Computed values

Crystal, Space group, Method, Remark, Effective mass of electrons [m0]
K2TeCl4I2, I4/m, LAK, -, 0.65
Al3P2As, Imm2, LDA, doubtful, 0.31
Mg2GeSiP4, I-4, AK13, -, 0.78
NbGaCl6, R-3, PBEsol, -, 0.58
Sr5Bi2O2, P4/mmm, optB86b-vdW, -, 0.17
AgInRuH6, P312, r²SCAN, -, 0.57
Ac4N2S3, C2/m, r²SCAN, -, 0.92
WMoSSe3, Pmn2_1, r²SCAN+rVV10, doubtful, 0.56
MoSnS4, I-4, r²SCAN+rVV10, doubtful: the gap is so narrow that the bands may be inverted, 0.32
MgAl4As4Se, R3m, PBEsol, -, 0.34
In2Ga5P3As4, R3m, LDA, doubtful: the gap is so narrow that the bands may be inverted, 0.02
HfZr2SiO8, I-42m, LDA, -, 1.48
Zr2SnPtS8, P3m1, optB88-vdW, -, 0.60
K2ScCl5, P4/mmm, r²SCAN+D3(BJ)-ATM+SOC, doubtful, 2.56
Na3Li2I5, Imm2, r²SCAN, -, 0.32
PbCdTe2, P3m1, LDA, doubtful, 0.33
YScIn2N4, R-3m, PBEsol, doubtful, 0.60
Sr3PCl3, Pm-3m, GLLB-SC, -, 0.51
RbBrF2, R-3m, LDA (VWN), -, 1.05
Na2SrOsO6, Fm-3m, HSE06, -, 0.78
Ba5Bi2O2, P4/mmm, WC, doubtful: the gap is so narrow that the bands may be inverted, 0.14
InGaS2, I4/mcm, HSE06, -, 0.24
Cu2Al2STe3, C2, PBEsol, -, 0.16
NaCaScF6, P3, PBEsol, doubtful, 5.22